Calculated properties

According to transition-state theory on optB88-vdW//r2SCAN+rVV10 (no better than guessing on published processes), the initial uptake of (tert-butyl)phosphine with no inhibitor on Si(100)-(2×1), with one Cl on each dimer atom versus amorphous SiO2 with 4.1 OH per nm² (precursor at 10 Pa) (remark: r2SCAN+rVV10 missed its lab check on sticking probabilities; first steps on ideal surfaces, not a film's selectivity; one patch of a glass that a learned potential made; the limits are for a further step that takes 1 s or no time; the slab has a lower form; this approach missed its lab check on selectivity; uptake on Cl-terminated Si is rough; uptake on SiO2 may be too low) has a lower bound on log10 of the ratio of the uptake rate on Cl-terminated Si to that on SiO₂ at 400 °C of 5.9, a lower bound on log10 of the ratio of the uptake rate on Cl-terminated Si to that on SiO₂ at 500 °C of 5.1, an upper-bound log10 relative uptake rate on Cl-passivated Si with respect to SiO₂ at 400 °C of 7.2 and an upper-bound log10 relative uptake rate on Cl-passivated Si with respect to SiO₂ at 500 °C of 6.2.